Computed values

We ran HSE06 on r2SCAN geometries on the As primary knock-on atom (PKA) in AlAs [No. 216] (E_PKA = 18.8 eV, one run, T = 0 K, 144 atoms, CN = 4 (Al), initial velocity along [0.32 -0.48 1], 26° off the PKA→bonded neighbor vector, impact parameter b = 1.1 Å to Al 2.2 Å ahead) (remark: not checked against measurements) and found that its energy stored in the relaxed damage is 5.48 eV.

We ran HSE06 on r2SCAN geometries on the S primary knock-on atom (PKA) in WS2 (2H stacking, 3 W nearest neighbours, 0 K, 150-atom cell with r2SCAN+rVV10 lattice parameters, initial velocity roughly 3° from [0001], at 47° to a bond, line of flight passing 0.2 Å from the S atom 3.1 Å ahead, individual trajectory for a 35.7 eV recoil) (remark: not checked against measurements) and found that its energy stored in the relaxed damage is 6.57 eV.

When the Sb primary knock-on atom (PKA) in Sb2Te3 (tetradymite, 6 Te neighbours, 140 atoms, 0 K, r2SCAN+rVV10 lattice, kick direction [-0.84 1 -0.16 -0.28], 14° off the nearest bond, impact parameter 0.8 Å at the Te atom 3.1 Å downstream) is calculated with r2SCAN molecular dynamics (remark: not checked against measurements), the energy stored in the relaxed damage (after a recoil of 10.9 eV) is 1.11 eV and the energy stored in the relaxed damage (after a recoil of 11.9 eV) is 1.10 eV.

When the Ga primary knock-on atom (PKA) in InGaAs2 (CuAu-type ordered zinc blende, 4-fold As coordination, 144-atom cell, T = 0 K, PKA direction [-0.75 1 0.93] at 65° to the closest bond, passing 2.0 Å from the In atom 3.6 Å ahead, one MD run, PKA energy 8.29 eV) is calculated with HSE06 on r2SCAN geometries (remark: not checked against measurements), the energy stored in the relaxed damage is 4.89 eV.

When a recoiling F atom in AlF3 (α-AlF3 structure, bonded to 2 Al, 176-atom cell at 0 K, kicked along [0.86 0.14 -1 0.32], 29° from pointing at a bonded neighbour, on a line that passes 0.9 Å from the Al atom 1.6 Å ahead) is calculated with r2SCAN molecular dynamics (remark: not checked against measurements), the energy stored in the relaxed damage (after a recoil of 29.7 eV) is 5.49 eV.

When the Sb primary knock-on atom (PKA) in AlSb [No. 216] (E_PKA = 14.3 eV, one run, T = 0 K, 144 atoms, CN = 4 (Al), initial velocity along [1 0.08 0.09], 55° off the PKA→bonded neighbor vector, impact parameter b = 1.6 Å to Al 4.9 Å ahead) is calculated with HSE06 on r2SCAN geometries (remark: not checked against measurements), the energy stored in the relaxed damage is 7.18 eV.

When the Sb primary knock-on atom (PKA) in GaSb [No. 216] (E_PKA = 14.3 eV, one run, T = 0 K, 144 atoms, CN = 4 (Ga), initial velocity along [-0.2 -1 -0.57], 29° off the PKA→bonded neighbor vector, impact parameter b = 1.3 Å to Ga 2.3 Å ahead) is calculated with HSE06 on r2SCAN geometries (remark: not checked against measurements), the energy stored in the relaxed damage is 4.66 eV.

We ran HSE06 on r2SCAN geometries on the P primary knock-on atom (PKA) in InP [No. 216] (primary knock-on atom with 4 bonds to In, given 17.2 eV of kinetic energy roughly 3° from [110], 33° from head-on with a bonded neighbor, aimed 0.2 Å wide of the P atom 4.2 Å ahead, one 144-atom simulation at 0 K) (remark: not checked against measurements) and found that its energy stored in the relaxed damage is 5.52 eV.

We ran DFT-r2SCAN on a recoiling N atom in BN (hexagonal BN structure, bonded to 3 B, 192-atom cell at 0 K, at r2SCAN+rVV10's lattice, kicked along [0 -1 1 0.32], 63° from pointing at a bonded neighbour, on a line that passes 1.2 Å from the B atom 2.6 Å ahead, one trajectory after a recoil of 24.8 eV) (remark: not checked against measurements) and found that its energy stored in the relaxed damage is 11.08 eV.